Calculated properties

| crystal | space group | method | result | observed |
|---|---|---|---|---|
| LiAg2PS4 | I-42m, no. 121 | PET-OMat-S (machine-learned potential) | lowest zone-center optical phonon frequency (negative if imaginary) 43.67 1/cm | - |
| face-centered cubic nickel | - | MACE-MPA-0 (machine-learned potential) | bulk modulus 216 GPa | bulk modulus 177 GPa (fcc) |
| gamma-germanium nitride | Fd-3m, no. 227 | WC | V/N 10.0 Å³/atom | - |
| H2CdGeO4 | Pm | PBEsol | V/N 8.9 Å³/atom | - |